First-principles data

Sc6Ni5Ru (No. 65) was studied in DFT-r2SCAN, where its Sc 3d projected DOS at the Fermi level (states/eV per Sc atom) equals 0.48, its Ni 3d projected DOS at the Fermi level (states/eV per Ni atom) equals 0.50 and its Ru 4d projected DOS at the Fermi level (states/eV per Ru atom) equals 0.40.
Within DFT-r2SCAN, BaLa2Mg2In2 (No. 166) is found to have a Ba 5d projected DOS at the Fermi level (states/eV per Ba atom) of 0.30, a La 5d projected DOS at the Fermi level (states/eV per La atom) of 0.92, a La 4f projected DOS at the Fermi level (states/eV per La atom) of 0.047, an In 5s projected DOS at the Fermi level (states/eV per In atom) of 0.010 and an In 5p projected DOS at the Fermi level (states/eV per In atom) of 0.15.
Within DFT-r2SCAN, Hf3Ti2In4 (No. 12) is found to have a Hf 5d projected DOS at the Fermi level (states/eV per Hf atom) of 0.73, a Ti 3d projected DOS at the Fermi level (states/eV per Ti atom) of 0.67, an In 5s projected DOS at the Fermi level (states/eV per In atom) of 0.018 and an In 5p projected DOS at the Fermi level (states/eV per In atom) of 0.17.
LaSc2S3 (No. 164) was studied in DFT-r2SCAN, where its La 5d projected DOS at the Fermi level (states/eV per La atom) equals 0.73, its La 4f projected DOS at the Fermi level (states/eV per La atom) equals 0.20, its Sc 3d projected DOS at the Fermi level (states/eV per Sc atom) equals 0.97 and its S 3p projected DOS at the Fermi level (states/eV per S atom) equals 0.064.
Within DFT-r2SCAN, ScZrCo (No. 36) is found to have a Sc 3d projected DOS at the Fermi level (states/eV per Sc atom) of 0.89, a Zr 4d projected DOS at the Fermi level (states/eV per Zr atom) of 1.01 and a Co 3d projected DOS at the Fermi level (states/eV per Co atom) of 0.43.
BiIn2SnTe4 (No. 10) was studied in r2SCAN+rVV10, where its Bi 6s projected DOS at the Fermi level (states/eV per Bi atom) equals 0.013, its Bi 6p projected DOS at the Fermi level (states/eV per Bi atom) equals 0.29, its In 5s projected DOS at the Fermi level (states/eV per In atom) equals 0.38, its In 5p projected DOS at the Fermi level (states/eV per In atom) equals 0.11, its Sn 5s projected DOS at the Fermi level (states/eV per Sn atom) equals 0.11 and its Sn 5p projected DOS at the Fermi level (states/eV per Sn atom) equals 0.28.
Au2Sb3 (No. 166) was studied in DFT-r2SCAN, where its Au 5d projected DOS at the Fermi level (states/eV per Au atom) equals 0.12, its Sb 5s projected DOS at the Fermi level (states/eV per Sb atom) equals 0.050 and its Sb 5p projected DOS at the Fermi level (states/eV per Sb atom) equals 0.57.
Rh3Zn2Ga (P4/mmm) was studied in DFT-r2SCAN, where its Rh 4d projected DOS at the Fermi level (states/eV per Rh atom) equals 0.50, its Zn 3d projected DOS at the Fermi level (states/eV per Zn atom) equals 0.018, its Ga 4s projected DOS at the Fermi level (states/eV per Ga atom) equals 0.017 and its Ga 4p projected DOS at the Fermi level (states/eV per Ga atom) equals 0.14.
Within DFT-r2SCAN, Th2Ni17-type Lu2Co17 is found to have a Lu 5d projected DOS at the Fermi level (states/eV per Lu atom) of 0.46, a Lu 4f projected DOS at the Fermi level (states/eV per Lu atom) of 0.005 and a Co 3d projected DOS at the Fermi level (states/eV per Co atom) of 0.80.
Within DFT-r2SCAN, Hf2MoAu (P4/mmm) is found to have a Hf 5d projected DOS at the Fermi level (states/eV per Hf atom) of 0.66, a Mo 4d projected DOS at the Fermi level (states/eV per Mo atom) of 0.82 and an Au 5d projected DOS at the Fermi level (states/eV per Au atom) of 0.13.
Within DFT-r2SCAN, Ba2AgSn (No. 11) is found to have a Ba 5d projected DOS at the Fermi level (states/eV per Ba atom) of 0.66, an Ag 4d projected DOS at the Fermi level (states/eV per Ag atom) of 0.039, a Sn 5s projected DOS at the Fermi level (states/eV per Sn atom) of 0.034 and a Sn 5p projected DOS at the Fermi level (states/eV per Sn atom) of 0.68.
Ag2Au6Ge (Cmmm) was studied in DFT-r2SCAN, where its Ag 4d projected DOS at the Fermi level (states/eV per Ag atom) equals 0.048, its Au 5d projected DOS at the Fermi level (states/eV per Au atom) equals 0.093, its Ge 4s projected DOS at the Fermi level (states/eV per Ge atom) equals 0.066 and its Ge 4p projected DOS at the Fermi level (states/eV per Ge atom) equals 0.56.